First-principles data

| Compound | Functional | Remark | Wad (unrelaxed) [J/m2] | Interlayer spacing at the contact [Å] | Contact work function [eV] | E_vac(with sheet) − E_vac(without sheet) [eV] |
|---|---|---|---|---|---|---|
| monolayer gallium selenide on a tungsten disilicide (110) electrode | r²SCAN+rVV10 | - | 0.627 | 2.86 | 4.31 | -0.284 |
| monolayer MoSSe (S side down) on a niobium nitride (100) electrode | r²SCAN+rVV10 | - | 1.35 | 2.69 | 3.20 | 0.870 |
| monolayer phosphorene on a titanium(10-11) electrode | r²SCAN+rVV10 | the sheet didn't stay whole | 6.32 | 1.64 | 4.21 | 0.388 |
| monolayer hafnium diselenide on a Td-WTe2 electrode | r²SCAN+rVV10 | - | 0.252 | 3.43 | 4.52 | 0.474 |
| monolayer tin monoxide on a hafnium nitride (100) electrode | r²SCAN+rVV10 | - | 1.09 | 2.97 | 2.25 | 1.30 |
| monolayer MoSi2N4 on a nickel ditelluride electrode | r²SCAN+rVV10 | - | 0.286 | 3.56 | 4.67 | -0.219 |
| monolayer α-In2Se3 (octahedral indium down) on a vanadium diselenide electrode | r²SCAN+rVV10 | - | 0.259 | 3.42 | 5.23 | -1.17 |
| monolayer germanium monosulfide on a tantalum nitride (110) electrode | r²SCAN+rVV10 | the sheet didn't stay whole | 3.02 | 2.15 | 4.59 | -0.431 |